Crystal & Space group & Method & Polarization extinction ratio (PER) of the wire grid at 365 nm [dB] & WGP transmittance at 365 nm [%] \\
\hline
Ru$_{3}$TaSc$_{3}$ & R3m & Meep, on r²SCAN & 39.2 & 65 \\
Co$_{7}$Mn$_{2}$Mg$_{3}$ & R$\bar{3}$m & Meep, on r²SCAN & 22.8 & 66 \\
ZnCu$_{2}$Si & Fm$\bar{3}$m & Meep, on r²SCAN & 26.4 & 76 \\
Ga$_{2}$Zn & Fddd & Meep, on r²SCAN+rVV10 & 31.8 & 86 \\